| Crystal | Space group | System | Theory | Calculated VBM–CBM gap [eV] | measured |
|---|---|---|---|---|---|
| Fe2Al intermetallic | P-3m1, trigonal | (0001) face, 7.6 Å thick | DFT-r2SCAN | 0.00 | - |
| thulium manganese germanide (TmMn2Ge2) | I4/mmm, tetragonal | - | DFT-HSE06 | 0.00 | - |
| MgZn3S2TeSe | Pm | - | TASK | 2.75 | - |
| hafnium cobalt silicide (HfCoSi) | Pnma, orthorhombic | (010) face, 9.5 Å thick | vdW-DF-C09 | 0.00 | - |
| lanthanum copper fluoride (LaCu2F6) | C2/m, monoclinic | - | DFT-HSE06 | 0.00 | - |
| ScCo2 intermetallic | P63/mmc, hexagonal | - | DFT-HSE06 | 0.00 | ScCo2 (MgCu2 type, Fd-3m): band gap = 0 eV (a metal, no gap) |
| UO2F2 | R-3m | - | HISS | 6.42 | - |
| Br2Cl4KMgSb | C2, monoclinic | - | DFT-HSE06 | 4.06 | - |